{"compound": "Pd7CuP2", "space_group": "I4/mmm", "system": "(100) surface, 7.8 Å film", "method": "BEEF-vdW", "near-Fermi-level density of states (DOS, window half-width ≈ 0.2 eV) [states/eV per atom]": 0.521}
{"compound": "Mg₃La₂Zn₃", "space_group": "No. 160", "system": "Ni atom occupying a Zn lattice site (Ni_Zn) (site 1 of 3), on 1 of 12 sublattice sites", "method": "PET-OMat-S (machine-learned potential)", "substitution energy E_sub [eV]": 0.54}
{"compound": "Zr₄CrZn₃ (1 1 0)", "space_group": "No. 123", "system": "6.9 Å thick layer", "method": "PBEsol+DMFT", "theoretical band gap [eV]": 0.00}
{"compound": "LaPd₂GeSb (1 1 0)", "space_group": "No. 129", "system": "6.7 Å thick layer", "method": "PBEsol", "E_vac − E_F [eV]": 4.09}
{"compound": "BaSr₃Zr₄O₁₂", "space_group": "No. 6", "system": "La atom occupying a Zr lattice site (La_Zr) (site 1 of 2), on 1 of 8 sublattice sites", "method": "PBEsol", "remark": "doubtful", "net spin magnetic moment per cell [μ_B]": 0.302, "maximum local spin moment [μ_B]": 0.127}
{"compound": "MgLa₂NbO₆", "space_group": "No. 148", "system": "Cl atom occupying an O lattice site (Cl_O), on 1 of 18 sublattice sites", "method": "r2SCAN", "unit cell dimension a [angstrom]": 5.795, "c-axis length [angstrom]": 13.75, "mean distance between the dopant and its 2 nearest neighbours [angstrom]": 2.531, "relative change in volume per atom [%]": 4.899}
{"compound": "CrTiHfN₃ (112̄0)", "space_group": "No. 156", "system": "4.6 Å thick layer", "method": "HSE06", "remark": "not the ground state; doubtful: the cells may be in different spin or electronic states, so their differences needn't come from the stated change", "E_vac − E_F [eV]": 3.66}
{"compound": "SiTe (silicon monotelluride)", "space_group": "No. 5", "method": "HSEsol", "theoretical min. direct gap [eV]": 1.110}
{"compound": "SrCu₂AsSb (1 0 0)", "space_group": "No. 129", "system": "6.6 Å thick layer", "method": "HSEsol", "E_vac − E_F [eV]": 4.24}
{"compound": "SrGeTeO₆ (112̄0)", "space_group": "No. 149", "system": "5.1 Å thick layer", "method": "LDA", "remark": "doubtful: it includes the strain energy of another functional's geometry", "surface formation energy [J/m^2]": 1.34}
{"compound": "La₂RuPd (1 1 0)", "space_group": "No. 225", "system": "10.1 Å thick layer", "method": "mBEEF", "near-Fermi-level density of states (DOS, window half-width ≈ 0.2 eV) [states/eV per atom]": 0.586}
{"compound": "CoGe (cobalt monogermanide)", "space_group": "No. 62", "system": "(1 0 0)-oriented surface, 5.4 Å thick layer", "method": "PBEsol", "magnetization M [Bohr magnetons per atom]": 0.49}
{"compound": "Zr₈C₅N₃", "space_group": "No. 166", "method": "GAM", "near-Fermi-level density of states (DOS, window half-width ≈ 0.4 eV) [states/eV per atom]": 0.241}
{"compound": "BaRhO₆I", "space_group": "No. 149", "system": "neutral He at an interstitial site (Heᵢ), 27-atom supercell, elemental reference states", "method": "HSE06", "remark": "doubtful: it includes the strain energy of another functional's geometry", "energy of formation [eV]": 0.26}
{"compound": "HfNiSb", "space_group": "Pmma", "method": "HSE06+D3(BJ)", "remark": "doubtful: the average over energy may be far from the value at the Fermi level itself, and can even change the other way", "near-Fermi-level density of states (DOS, window half-width ≈ 0.4 eV) [states/eV per atom]": 0.441}
{"compound": "MgHfAs2", "space_group": "R-3m", "method": "PBEsol", "elastic stiffness constant C13 [GPa]": 60.46, "elastic stiffness constant C33 [GPa]": 129.3, "elastic stiffness constant C44 [GPa]": 47.26, "Poisson's ratio (Hill)": 0.273, "longitudinal wave speed c_L in a polycrystal [km/s]": 4.464, "polycrystalline transverse sound velocity [km/s]": 2.494}
{"compound": "L12 YbIn₃ (1 1 1)", "system": "10.5 Å thick layer", "method": "LDA", "E_vac − E_F [eV]": 4.05}
{"compound": "Zr3Ti3GaSb2", "space_group": "P-62m", "system": "Bi substituting for Sb, 1 in 6", "method": "r2SCAN+SOC", "near-Fermi-level density of states (DOS, window half-width ≈ 0.4 eV) [states/eV per atom]": 0.498}
{"compound": "CuGa₃AsPTe₂", "space_group": "No. 24", "method": "LDA", "remark": "doubtful: it includes the strain energy of another functional's geometry", "energy relative to the composition-weighted average of CuGa₃As₂Te₂ and CuGa₃P₂Te₂ in their P4̄m2 forms [meV/atom]": 1.158}
{"compound": "La₂SnGe₂", "space_group": "No. 127", "method": "BLYP", "near-Fermi-level density of states (DOS, window half-width ≈ 0.4 eV) [states/eV per atom]": 0.470}
{"compound": "Bi₃AsSe₂", "space_group": "No. 15", "system": "neutral Bi vacancy defect (v_Bi) (site 2 of 2), 36-atom supercell, elemental reference states", "method": "PET-OMAD-S (machine-learned potential)", "energy of formation [eV]": -0.08}
{"compound": "Hf2ZrS3Se3", "space_group": "Cm", "method": "BEEF-vdW", "remark": "doubtful: it includes the strain energy of another functional's geometry", "E_f [eV per atom]": -1.48}
{"compound": "Mg₆SeSTe₄", "space_group": "No. 8", "method": "rMS-RPBEl", "mean atomic volume [Å³/atom]": 31.4}
{"compound": "HfRuPdGa (1 0 0)", "space_group": "No. 119", "system": "8.4 Å thick layer", "method": "HSE06", "E_vac − E_F [eV]": 4.06}